Computed values

compound  system  method  remark  gain of s electrons in the atom's sphere (relative to the same atom without the defect)
amorphous phase of In-Ga-Zn-O with 5:1:3 cation stoichiometry  In atom (with a share of the trapped electrons; neighbours O at 2.16, 2.29, 2.31, 2.32 and 2.43 Å; nearest metal In at 2.92 Å; 1.91 Å from the defect) at an O vacancy holding one H (charge -1; as H on metal; the missing O was bonded to 4 In; nearest metals In at 1.8 Å, In at 1.9 Å, In at 2.1 Å, In at 2.8 Å and Ga at 3.7 Å)  r²SCAN  a learned potential made the glass; it may ionize in a larger cell; metals trap two of the electrons, and in HSE06 such forms are almost never as stable as charge +1  0.12
amorphous InGaZnO4  In atom (with a share of the trapped electrons; neighbours O at 2.16, 2.17, 2.24, 2.26 and 2.57 Å; nearest metal In at 2.80 Å; 1.91 Å from the defect) at an O vacancy with one H 2.3 Å away (charge -1; as H on metal; the missing O was bonded to 3 In and 1 Ga; the metals nearest to the vacant site are In at 1.9 Å, In at 1.9 Å, Ga at 2.1 Å, In at 2.6 Å and Ga at 3.6 Å)  r²SCAN  a learned potential made the glass; it may ionize in a larger cell; metals trap two of the electrons, and in HSE06 such forms are almost never as stable as charge +1  0.14